{"formula": "titanium boride (TiB2)", "sg": "P6/mmm, No. 191", "case": "decohesion between adjacent (0001) planes, AlB2-type, cleaved between atomic layers 1.61 Å apart to give Ti- and B-terminated surfaces", "xc": "r²SCAN", "remark": "not checked against measurements; r2SCAN probably overstates the clean faces' magnetism", "Griffith work of fracture after relaxation in a 1×1 in-plane cell (both fracture surfaces together) [J m⁻²]": 8.54, "unrelaxed cleavage energy (total for both faces) [J m⁻²]": 8.75, "theoretical cohesive strength for rigid-block separation [GPa]": 53.7, "opening displacement at peak traction [Å]": 0.66, "unrelaxed cleavage energy per broken bond [eV]": 0.72}
{"formula": "calcium oxide (CaO)", "sg": "Fm-3m, No. 225", "case": "decohesion between adjacent (110) planes, cleavage across an interplanar gap of 1.69 Å, exposing Ca and O atoms on each side", "xc": "PBEsol on rescaled r²SCAN geometries", "remark": "not checked against measurements", "Griffith work of fracture after relaxation in a 1×1 in-plane cell (both fracture surfaces together) [J m⁻²]": 3.21, "unrelaxed cleavage energy (total for both faces) [J m⁻²]": 3.55, "ideal cleavage strength (rigid separation, estimated at the opening where the r2SCAN stress peaks) [GPa]": 21.5}
{"formula": "SiC", "sg": "P63mc, No. 186", "case": "decohesion between adjacent (0001) planes, wurtzite, cleavage between layers spaced by 1.90 Å, complementary Si- and C-terminated faces", "xc": "r²SCAN", "remark": "not checked against measurements; may depend on the slab's thickness", "Griffith work of fracture after relaxation in a 1×1 in-plane cell (both fracture surfaces together) [J m⁻²]": 7.08, "unrelaxed cleavage energy (total for both faces) [J m⁻²]": 7.58, "unrelaxed cleavage energy per broken bond [eV]": 3.87}
{"formula": "aluminum phosphide (AlP)", "sg": "F-43m, No. 216", "case": "decohesion between adjacent (100) planes, 5.47 Å × 5.47 Å simulation cell, separated along a stepped cut", "xc": "r²SCAN", "remark": "not checked against measurements; may depend on the slab's thickness", "ideal work of separation to form two relaxed surfaces in the most favorable configuration found with r2SCAN [J m⁻²]": 3.03}
{"formula": "Ir", "sg": "Fm-3m", "case": "cleavage through a sheet of Si on Ir sites in the (111) plane, 3.91 Si per nm² or 1 per 4 primitive cells of the plane, neutral cell, cut between atomic planes 2.22 Å apart", "xc": "r²SCAN+rVV10 on r²SCAN geometries", "remark": "not checked against measurements", "energy per unit cross-sectional area to cleave into two relaxed surfaces [J m⁻²]": 5.44}
{"formula": "titanium nitride (Ti2N)", "sg": "P42/mnm, No. 136", "case": "decohesion between adjacent (001) planes, anti-rutile-type structure, cut between atomic planes 1.51 Å apart, with Ti and N outermost on both sides", "xc": "PBEsol on rescaled r²SCAN geometries", "remark": "not checked against measurements; may be of another magnetic state", "Griffith work of fracture after relaxation in a 1×1 in-plane cell (both fracture surfaces together) [J m⁻²]": 6.07, "unrelaxed cleavage energy (total for both faces) [J m⁻²]": 6.65, "ideal cleavage strength (rigid separation, estimated at the opening where the r2SCAN stress peaks) [GPa]": 47.4}
{"formula": "Mo", "sg": "Im-3m, No. 229", "case": "(100) cleavage through a layer of substitutional P on Mo sites, 2.52 P atoms/nm² (1 per 4 primitive surface cells), charge-neutral supercell, cleaved between atomic layers 1.58 Å apart", "xc": "PBEsol on rescaled r²SCAN geometries", "remark": "not checked against measurements; may be of another magnetic state", "energy per unit cross-sectional area to cleave into two relaxed surfaces [J m⁻²]": 6.27}
{"formula": "Re", "sg": "P63/mmc, No. 194", "case": "decohesion between adjacent (10-11) planes, cut between atomic planes 1.75 Å apart, reconstructed in a cell of 5.24 × 5.51 Å at 105°", "xc": "r²SCAN+rVV10 on r²SCAN geometries", "remark": "not checked against measurements; in r2SCAN the structure is unstable, or nearly so, even before it's strained", "ideal work of separation to form two relaxed surfaces in the most favorable configuration found with r2SCAN [J m⁻²]": 7.84}
{"formula": "TaP", "sg": "I41md", "case": "cleavage on the (100) plane, NbAs-type structure, a cut that shares one atomic plane's atoms between the two sides, with Ta and P outermost on both sides", "xc": "r²SCAN+rVV10 on r²SCAN geometries", "remark": "not checked against measurements; r2SCAN probably overstates the clean faces' magnetism; the clean faces are a reconstruction, which may need heat to form", "Griffith work of fracture after relaxation in a 1×1 in-plane cell (both fracture surfaces together) [J m⁻²]": 5.63}
{"formula": "titanium aluminum carbide (Ti2AlC)", "sg": "P63/mmc, No. 194", "case": "decohesion between adjacent (11-20) planes, MAX-phase structure, cut between atomic planes 1.53 Å apart, with Ti, Al and C outermost on both sides", "xc": "r²SCAN+rVV10 on r²SCAN geometries", "remark": "not checked against measurements; may depend on the slab's thickness; r2SCAN probably overstates the clean faces' magnetism", "Griffith work of fracture after relaxation in a 1×1 in-plane cell (both fracture surfaces together) [J m⁻²]": 5.44}
{"formula": "Bi2O2Se", "sg": "I4/mmm, No. 139", "case": "decohesion between adjacent (001) planes, anti-ThCr2Si2-type structure, a cut that shares one atomic plane's atoms between the two sides, with O outermost on both sides", "xc": "r²SCAN+rVV10 on r²SCAN geometries", "remark": "not checked against measurements; the clean faces are a reconstruction, which may need heat to form; may depend on the slab's thickness", "Griffith work of fracture after relaxation in a 1×1 in-plane cell (both fracture surfaces together) [J m⁻²]": 2.89}
{"formula": "titanium aluminum nitride (Ti2AlN)", "sg": "P63/mmc, No. 194", "case": "decohesion between adjacent (0001) planes, MAX phase, cleaved between atomic planes 2.24 Å apart, Ti-terminated on one side and Al-terminated on the other", "xc": "PBEsol on rescaled r²SCAN geometries", "remark": "not checked against measurements", "Griffith work of fracture after relaxation in a 1×1 in-plane cell (both fracture surfaces together) [J m⁻²]": 4.72, "unrelaxed cleavage energy (total for both faces) [J m⁻²]": 4.73, "ideal cleavage strength (rigid separation, estimated at the opening where the r2SCAN stress peaks) [GPa]": 27.9}
{"formula": "aluminum antimonide (AlSb)", "sg": "F-43m, No. 216", "case": "decohesion between adjacent (111) planes, stepped cut, 8.73 Å × 8.73 Å cell with a cell angle of 60°", "xc": "r²SCAN", "remark": "not checked against measurements; the clean faces are a reconstruction, which may need heat to form; may depend on the slab's thickness", "ideal work of separation to form two relaxed surfaces in the most favorable configuration found with r2SCAN [J m⁻²]": 1.555}
{"formula": "Cu", "sg": "Fm-3m, No. 225", "case": "(100) cleavage through a layer of substitutional Ga on Cu sites, 3.92 Ga atoms/nm² (1 per 4 primitive surface cells), charge-neutral supercell, cleaved between atomic layers 1.79 Å apart", "xc": "r²SCAN", "remark": "not checked against measurements", "energy per unit cross-sectional area to cleave into two relaxed surfaces [J m⁻²]": 3.20}
{"formula": "Ru", "sg": "P63/mmc, No. 194", "case": "(0001) cleavage through a layer of substitutional Cu on Ru sites, 7.9 Cu atoms/nm² (1 per 2 primitive surface cells), charge-neutral supercell, cleaved between atomic layers 2.13 Å apart", "xc": "PBEsol on rescaled r²SCAN geometries", "remark": "not checked against measurements; may be of another magnetic state", "energy per unit cross-sectional area to cleave into two relaxed surfaces [J m⁻²]": 5.09}
{"formula": "Rh", "sg": "Fm-3m", "case": "cleavage through a sheet of Y on Rh sites in the (111) plane, 4.0 Y per nm² or 1 per 4 primitive cells of the plane, neutral cell, cut between atomic planes 2.19 Å apart", "xc": "PBEsol on rescaled r²SCAN geometries", "remark": "not checked against measurements; may be of another magnetic state", "energy per unit cross-sectional area to cleave into two relaxed surfaces [J m⁻²]": 3.95}
{"formula": "BaSnO3", "sg": "Pm-3m", "case": "cleavage on the (110) plane, cubic perovskite structure, with a stepped cut in a cell of 5.84 × 8.27 Å", "xc": "r²SCAN", "remark": "not checked against measurements; may depend on the slab's thickness", "ideal work of separation to form two relaxed surfaces in the most favorable configuration found with r2SCAN [J m⁻²]": 2.83}
{"formula": "Nb", "sg": "Im-3m", "case": "cleavage on the (211) plane, with a stepped cut in a cell of 2.86 × 9.34 Å", "xc": "RPBE on rescaled r²SCAN geometries", "remark": "not checked against measurements; may be of another magnetic state", "ideal work of separation to form two relaxed surfaces in the most favorable configuration found with r2SCAN [J m⁻²]": 4.30}
{"formula": "CuAu intermetallic", "sg": "P4/mmm, No. 123", "case": "decohesion between adjacent (111) planes, L10 phase, interplanar spacing 2.23 Å at the cut, each face terminated by both Cu and Au", "xc": "r²SCAN+rVV10 on r²SCAN geometries", "remark": "not checked against measurements", "Griffith work of fracture after relaxation in a 1×1 in-plane cell (both fracture surfaces together) [J m⁻²]": 2.86, "unrelaxed cleavage energy (total for both faces) [J m⁻²]": 2.90, "ideal cleavage strength (rigid separation, estimated at the opening where the r2SCAN stress peaks) [GPa]": 18.3}
{"formula": "hafnium silicide (HfSi2)", "sg": "Cmcm, No. 63", "case": "decohesion between adjacent (100) planes, C49-type (c < a < b setting), cleavage splitting one atomic layer between both surfaces, terminations of 1 Hf + 1 Si and 1 Hf + 3 Si per surface cell", "xc": "r²SCAN+rVV10 on r²SCAN geometries", "remark": "not checked against measurements; r2SCAN probably overstates the clean faces' magnetism", "Griffith work of fracture after relaxation in a 1×1 in-plane cell (both fracture surfaces together) [J m⁻²]": 4.34}
{"formula": "Os", "sg": "P63/mmc, No. 194", "case": "decohesion between adjacent (10-10) planes, cleaved between atomic layers spaced 1.58 Å apart", "xc": "RPBE on rescaled r²SCAN geometries", "remark": "not checked against measurements; may be of another magnetic state", "Griffith work of fracture after relaxation in a 1×1 in-plane cell (both fracture surfaces together) [J m⁻²]": 6.41, "unrelaxed cleavage energy (total for both faces) [J m⁻²]": 6.67, "ideal cleavage strength (rigid separation, estimated at the opening where the r2SCAN stress peaks) [GPa]": 49.8}
{"formula": "zirconium sulfide (ZrS2)", "sg": "P-3m1, No. 164", "case": "decohesion between adjacent (0001) planes, 1T, interplanar spacing at the cut 2.97 Å, S outermost on both halves", "xc": "rev-vdW-DF2 on rescaled r²SCAN+rVV10 geometries", "remark": "not checked against measurements", "Griffith work of fracture after relaxation in a 1×1 in-plane cell (both fracture surfaces together) [J m⁻²]": 0.326, "unrelaxed cleavage energy (total for both faces) [J m⁻²]": 0.326, "critical cleavage stress σc (rigid blocks, estimated at the separation where the r2SCAN+rVV10 stress peaks) [GPa]": 1.62}